{"compound": "Al2Zn2La", "space_group": "I4/mmm, tetragonal", "method": "r2SCAN-L", "formation enthalpy [eV/atom]": -0.50}
{"compound": "AgInCu", "space_group": "P21/m, monoclinic", "method": "DFT (LDA)", "remark": "doubtful: it includes the strain energy of another functional's geometry", "formation enthalpy [eV/atom]": 0.04}
{"compound": "CaMgSe2", "space_group": "R-3m", "method": "DFT-PBEsol", "formation enthalpy [eV/atom]": -1.64}
{"compound": "Ga3B2As5", "space_group": "Imm2, orthorhombic", "method": "DFT-HSE06", "formation enthalpy [eV/atom]": -0.19}
{"compound": "SnPbK2As2", "space_group": "P3m1, trigonal", "method": "DFT (LDA)", "formation enthalpy [eV/atom]": -0.40}
{"compound": "V2TaS5Se", "space_group": "P3m1, trigonal", "method": "BEEF-vdW", "remark": "doubtful: it relaxed to a cell whose proportions differ from the given one's by over 8%", "formation enthalpy [eV/atom]": -0.92}
{"compound": "InW3", "space_group": "Pm-3n, cubic", "method": "DFT-PBEsol", "formation enthalpy [eV/atom]": 0.37}
{"compound": "GaZnCu6", "space_group": "P-6m2, hexagonal", "method": "DFT-PBEsol", "formation enthalpy [eV/atom]": -0.10}